Computed values

| Formula | Symmetry | Functional | Average volume per atom [Å^3/atom] |
|---|---|---|---|
| orthorhombic Al2BIn3Sb6 | Pmm2 | HISS | 29.4 |